Formula; Functional; Remark; Result
CoSi2/AlGaN2(10-10) interface; r2SCAN with HSE06 band edges; this method failed its lab check; "electron barrier 1.36 eV; hole barrier 2.82 eV"
I-42d AgGaSe2(103)/I-42d AgInS2(103) interface, lattice match 4; r2SCAN+rVV10 with HSE06 band edges; not checked against measurements; "valence offset (film less substrate) 0.36 eV; conduction offset (film less substrate) 0.29 eV"
VIr3/6H-SiC(0001) interface; r²SCAN; -; interface energy 1.06 J/m²
C2/c Ta2O5(100) on P-6m2 WN(0001); r2SCAN+rVV10; this method missed its lab check; "static permittivity of the film's bulk crystal along the normal 28.0; electronic permittivity of the film's bulk crystal along the normal 5.12"